First-principles data

compound & space group & system & functional & remark & result \\
\hline
cyclo[C(CHC)CHCHCHCH]* → CHCHCHCHCCHC* on Rh(111) & - & - & optB88-vdW//rev-vdW-DF2 & the same calculation in rev-vdW-DF2 missed its lab check & activation energy (Ea) relative to the adsorbed reactant state 1.20 eV \\
HfO2(-111) (monoclinic, chlorinated surface, 9.2 Cl/nm²) & - & ligand transfer Cl* + HCOOH → HCOO* + HCl, which hands HCOO to a top Hf atom (originally bonded to 4 O and 3 Cl), 1.31 nm² supercell & ωB97M-V//r2SCAN+rVV10 & not checked against measurements; includes the strain of a crowded layer & initial-state adsorption energy E_ads (negative values indicate binding) -0.50 eV \\
one oxygen atom introduced into the amorphous TiSi structure & - & in one cell, at the highest saddle of the easiest endless path, with nearby atoms Si 1.71, Ti 1.95, Ti 2.25, Ti 2.26, Ti 2.47 Å away, without zero-point energy & PBEsol on rescaled r2SCAN geometries & not checked against measurements; for H in metallic glasses such barriers are mostly above the measured ones; a learned potential made the glass & overall activation barrier per atom for permeation from triplet O2 in the gas phase -1.95 eV; activation energy for diffusion Qd 1.97 eV \\
tetragonal YNi4P2 & P42/mnm & r2SCAN-relaxed structure & r²SCAN & - & G/A (ballistic) across (001) 0.530 ×10¹⁵ S/m²; G/A (ballistic) across (100) 0.409 ×10¹⁵ S/m²; G/A (ballistic) across (110) 0.424 ×10¹⁵ S/m²; G/A (ballistic) across (101) 0.511 ×10¹⁵ S/m²; G/A (ballistic) across (111) 0.496 ×10¹⁵ S/m² \\
otherwise H-passivated Si(001)-2×1 surface & - & reaction SiH4(g) → SiH3* + H* (dissociative adsorption) at neighbouring atoms of two dimers in one row (bare Si and bare Si), 2.36 nm² supercell & transition-state theory on RPBE//r2SCAN+rVV10 & r2SCAN+rVV10 missed its lab check on barriers; the saddle may be that of another motion & log10 of the reaction rate per free site in s⁻¹ from the gas at 1 Torr and 400 °C 1.9; log10 of the reaction rate per free site in s⁻¹ from the gas at 1 Torr and 600 °C 2.3; log10 of the reaction rate per free site in s⁻¹ from the gas at 1 Torr and 800 °C 2.6; log10 of the reaction rate per free site in s⁻¹ from the gas at 1 Torr and 1000 °C 2.8 \\
cubic RuAl & Pm-3m & unsupported (111) film with a thickness of 1.12 nm, made, 13 atomic planes, Al termination on each side, ordered Cl adsorption on the top surface at 6.5 atoms nm⁻² & r²SCAN & - & DOS(EF) normalised by the number of atoms in the conductor 0.928 states/(eV atom) \\
amorphous InGaZnO_x (In/Ga/Zn molar ratio 1/3/6) & - & O atom (bonded to 1 Ga and 3 Zn; 3.90 Å from the defect) at interstitial H (charge +1; as a hydroxyl; nearest metals Zn at 2.5 Å, Zn at 2.5 Å, Zn at 2.5 Å, In at 2.6 Å and Zn at 3.1 Å) & r²SCAN & not checked against measurements; a learned potential made the glass; without the cell's charged background, about 0.2 eV higher per unit of positive charge; with the core hole its sign may differ & initial-state oxygen 1s core-electron binding energy minus its mean value in the film without defects -0.08 eV; initial-state ΔBE(O 1s) vs. the same atom without the defect -0.07 eV \\
α-cristobalite SiO2(101) surface with 4.9 single silanol groups per nm² & - & band of the O-H stretch of OH bonded to Hf (the lower in wavenumber of 2 such; one mode per cell) at the reacting site after the step Hf-O-H* + SiH3(NiPr2) → Hf-O-SiH3* + HNiPr2 (earlier: HfCl4 binds at O-H and loses Cl as HCl, then H2O replaces the grafted group's Cl with OH, releasing HCl (three times)), 1.6 nm² surface cell & rev-vdW-DF2 & the product may have lower forms & average length of the bonds undergoing the stretching vibration 0.972 Å \\
an isolated pair of neutral K and Mo atoms & - & lowest electronic state found, relative to the separate atoms & scalar-relativistic LDA & not checked against measurements & interaction energy at a separation of 2 Å 1.837 eV; interaction energy at a separation of 2.2 Å 0.592 eV; interaction energy at a separation of 2.4 Å -0.117 eV; interaction energy at a separation of 2.6 Å -0.585 eV; interaction energy at a separation of 2.8 Å -0.868 eV; interaction energy at a separation of 3 Å -1.008 eV \\
B4 AlN with 4.17% P occupancy of the anion site & - & Al48P2N46 cell at its equilibrium lattice parameters & r2SCAN+rVV10 & - & cell volume normalised by the number of cation sites 21.36 Å³; lattice constant ratio (c/a) 1.600; mean wurtzite u value 0.3822 \\
non-crystalline InGaZnO4 formed by cooling at 270 kelvin per picosecond & - & O atom (neighbours Zn at 1.92 Å (which has 4 O), Ga at 1.99 Å (5 O), In at 2.05 Å (4 O), Zn at 2.14 Å (5 O); 1.76 Å from the defect) at an O vacancy (charge +2; the missing O was bonded to 2 In and 2 Zn; nearest metals Zn at 1.6 Å, Zn at 1.9 Å, In at 2.5 Å, In at 2.6 Å and Ga at 3.0 Å), broadening width 1 eV, energies corrected to reproduce the experimental peak in ZnO & r2SCAN with half a core hole & such values missed their lab check; a learned potential made the glass; includes a lasting rearrangement of the glass & E_onset (O K-edge, σ = 0.25 Mb) 531.67 eV; O K-edge XAS intensity-weighted average energy (IWAE, 528–548 eV) 539.06 eV; O K-edge NEXAFS peak position (1st of 5) 534.0 eV; energy of the 2nd of 5 maxima in the oxygen K-edge X-ray absorption spectrum 540.6 eV; energy of the 3rd of 5 absorption maxima at the oxygen K edge 542.0 eV; 4th peak energy in O K-XANES (of 5 peaks) 544.0 eV \\
a-Al2O3 with a surface OH coverage of 7.2 per nm² & - & bis(dimethylamino)dimethylsilane adsorbed, surface cell area 1.11 nm² & ωB97M-V//r2SCAN+rVV10 & not checked against measurements; one patch of a glass that a learned potential made; the slab has a lower form & E_ads of the molecule (negative = bound) -1.52 eV \\
unsupported (111) nanosheet comprising 5 cationic layers of m-ZrO2 (P21/c) & - & both surfaces substituted, each with 1 × (3 O → 2 N) per 49 Å² & r2SCAN+rVV10 & not checked against measurements & mean bond length of N bound to 4 cations (inside the film) 2.14 Å; mean Bader charge of N bound to 4 cations (inside the film) -1.68 e \\
gaseous Ti(NMe2)2 & - & name: bis(dimethylamido)titanium & ωB97X-D3(BJ) & - & Hirshfeld charge of the titanium atom 0.33 e; net Hirshfeld charge of each dimethylamido group -0.17 e; spin population (Hirshfeld) of the titanium atom 1.90; Hirshfeld spin population on each NMe2 ligand 0.05 \\
wurtzite Al0.67Sc0.33N with Ti on 2.08% of the cation sites and C on 2.08% of the anion sites & - & stress-free, one quasi-random Al31Sc16TiCN47 cell, uniform polarization reversal through the layered hexagonal structure & LDA & not checked against measurements & ferroelectric switching energy barrier 39.9 meV per formula unit; energy of the switched state relative to the initial state, with the dopant sites unchanged 1.9 meV per formula unit; half of the polarisation reversal 2P_s along the c-axis 105.5 μC cm⁻² \\
Si dangling bond (backed by two Si and one O) near the interface of SiO2 on Si(001) under 1.5% biaxial tension & - & 0.7 Å into the Si from interface 2, total charge 0, reaction: Si• + H2 → Si-H + H & r²SCAN & one path at one site in one model; the released atom ends up bonded, not free; the same calculation in HSE06 missed its lab check & forward activation energy 0.47 eV; back-reaction barrier, Eb,rev 0.56 eV; energy difference between final and initial states, E_f − Ei -0.09 eV \\